Simulation summary

* B20 cobalt monosilicide in P213, no. 198, Sb_{Co} defect, x_Sb = 12.5%: PBEsol lattice constant a 4.540 Å, mean distance from the doped site to its 13 nearest neighbours 2.673 Å, change in volume per atom 10.90 %
* Mn5Si3-type Y5Si3, Pb_{Y} defect (8-fold site), 1/30 substitution: r²SCAN lattice constant a 8.480 Å, lattice constant c 6.358 Å, mean distance from the doped site to its 8 nearest neighbours 3.137 Å, change in volume per atom -0.069 %